Simulation summary

[r2SCAN+U] FeRu(PO₄)₂ (C2/m): total magnetic moment per atom = 0.0 μB per atom
[r²SCAN] Mn₅CoGa₂ (Pmm2): total magnetic moment per atom = 0.6 μB per atom
[r²SCAN] Be₂AlSi₂O₇F (P312): total magnetic moment per atom = 0.0 μB per atom
[PBE] Cs₄HgP₂ (R-3m): total magnetic moment per atom = 0.0 μB per atom
[HSE06] La₂Se₃ (Pnma): total magnetic moment per atom = 0.0 μB per atom
[PBE] Ni₄Al₄SnSi (P3m1): total magnetic moment per atom = 0.0 μB per atom
[HSEsol] Li₂CaAs₂ (I4/mmm): total magnetic moment per atom = 0.0 μB per atom
[PBE] Tl3AsO4 (P63mc): total magnetic moment per atom = 0.0 μB per atom
[r2SCAN+rVV10] antiperovskite Ca₃SnN: total magnetic moment per atom = 0.1 μB per atom
[r²SCAN] YbLuGa4 (P-3m1): total magnetic moment per atom = 0.0 μB per atom
[HSEsol] BeAl₂Te₄ (I-4): total magnetic moment per atom = 0.0 μB per atom
[r2SCANh] LiScS2 (Pmmn): total magnetic moment per atom = 0.0 μB per atom
[r²SCAN] Ba₃La₂Al₂O₇(O₂)₂ (I4/mmm): total magnetic moment per atom = 0.0 μB per atom
[r²SCAN] Ba₂BeB₆O₁₂ (R3m): total magnetic moment per atom = 0.0 μB per atom
[r²SCAN] LiMg₄Ni₃O₈ (P4/mmm): total magnetic moment per atom = 0.0 μB per atom
[r²SCAN] NaPdZr₂F₁₁ (C2/m): total magnetic moment per atom = 0.1 μB per atom
[r²SCAN] Ca₂CoNiSi₆ (P4mm): total magnetic moment per atom = 0.0 μB per atom
[r²SCAN] Ca2MnNiSi2 (P4/nmm): total magnetic moment per atom = 0.0 μB per atom
[r²SCAN] NaLiNi2F6 (Pc): total magnetic moment per atom = 0.0 μB per atom
[r²SCAN] Sc₄AlAs (I4mm): total magnetic moment per atom = 0.2 μB per atom
[r²SCAN] Bi₉O₈Te₃ (C2/m): total magnetic moment per atom = 0.0 μB per atom
[r²SCAN] Mn₂Ni₄InSn (I4₁/amd): total magnetic moment per atom = 1.1 μB per atom
[r²SCAN] Rb₅BiO₅ (P1): total magnetic moment per atom = 0.0 μB per atom
[PBE] Cs₂CaAuBi (P4/nmm): total magnetic moment per atom = 0.0 μB per atom
[PBE] Cs3InBr6 (P21/c): total magnetic moment per atom = 0.0 μB per atom
[r2SCAN+rVV10] K₂AgTaSe₄ (Fddd): total magnetic moment per atom = 0.0 μB per atom
[r²SCAN] CoRhPt₂Sn₄ (P2/m): total magnetic moment per atom = 0.0 μB per atom
[r²SCAN] Si₂AsPH₂ (Pm): total magnetic moment per atom = 0.0 μB per atom
[r²SCAN] Ba₂CdAs₂ (Ibam): total magnetic moment per atom = 0.0 μB per atom
[HSEsol] defect chalcopyrite CdIn₂Te₄ (I-4): total magnetic moment per atom = 0.0 μB per atom
[r2SCAN+rVV10] Li₂CoBr₂Cl₂ (Pm): total magnetic moment per atom = 0.0 μB per atom
[r2SCAN+rVV10] Cs₂WS₄ (Cmc2₁): total magnetic moment per atom = 0.0 μB per atom